Simulation summary

## a-InGaZnO₄ (cooling rate 3 K/ps), Ga atom (bonded to 5 O; 3.75 Å from the defect) at interstitial H (charge -1; as a hydroxyl; nearest metals Ga at 2.2 Å, In at 2.5 Å, Zn at 2.6 Å, Ga at 2.7 Å and Ga at 2.8 Å)
r2SCAN meta-GGA results
remark: not checked against measurements; a learned potential made the glass; it may ionize in a larger cell; metals trap two of the electrons, and in HSE06 such forms are almost never as stable as charge +1; includes a lasting rearrangement of the glass; without the cell's charged background, about 0.2 eV higher per unit of positive charge; with the core hole its sign may differ
Ga 1s XPS binding energy shift (initial-state approximation) referenced to the mean of all Ga sites in the defect-free film: -0.02 eV
defect-induced initial-state shift in the Ga 1s binding energy of the same atom: 0.10 eV